First-principles data

crystal; space group; system; theory; remark; result
MnTiZr₂S₆; No. 146; -; PBEsol+DMFT; -; "largest long-lived d-shell local moment in the paramagnetic state 4.002 μ_B; largest instantaneous d-shell magnetic moment 4.101 μ_B"
(010)-oriented PdPtTeSe₃ surface; No. 7; 18.0 Å film; rev-vdW-DF2; -; density of states N(E) averaged over approximately EF ± 0.2 eV 0.397 states/eV per atom
Ga₄Mn; No. 166; Hf atom occupying a Mn lattice site, 1 in 6; SevenNet-0 (machine-learned potential); -; substitutional energy 1.41 eV
BiAgSBr₂; No. 63; As atom occupying a S lattice site, 1 in 6; DFT (r2SCAN); -; "calculated largest gap near EF 0.571 eV; calculated electronic gap between occupied and empty levels 0.000 eV"
(100)-oriented Pb₄Mg₃Se₇ surface; No. 12; 8.3 Å film; DFT (r2SCAN); -; ionization potential 5.27 eV
SnPb₃S₄; No. 38; neutral Sn-on-S antisite defect (next to 3 Pb and 2 Sn), 24-atom cell; PBEsol+SOC; doubtful; "net spin magnetisation per cell 0.413 μ_B; maximum local spin moment 0.060 μ_B; maximum absolute local orbital moment 0.002 μ_B"
Ti2MoCu; Fm-3m; (110) surface, 6.5 Å film; DFT (r2SCAN); -; surface energy 2.25 J/m²
BaCuSn; P-6m2; neutral Cu-on-Sn antisite, 24-atom cell, from the pure elements; DFT (r2SCAN); -; formation energy E_f 1.72 eV